Computed values

Bi3SbTe6 [No. 166], O_Te, ordered alloy, Wyckoff position 6c coordinated by 3 Bi atoms at 3.07 Å on average | r2SCAN+rVV10 | Bader charge of the O atom in charge state 0 -1.17 e